| formula | case | method | remark | E$_{ads}$ (negative for stable adsorption) [eV] |
|---|---|---|---|---|
| BF$_{3}$ on NH-covered TiN(111) (θ = 1 ML NH, next-layer N sites) | molecular adsorbate, areal density 1.08 nm⁻² | r2SCAN+rVV10 | not checked against measurements; an idealized termination | -0.87 |
| HNMe2 adsorbed on bare Cu(100) | molecular adsorbate, areal density 0.99 nm⁻² | r2SCAN+rVV10 | this method missed its lab check | -1.16 |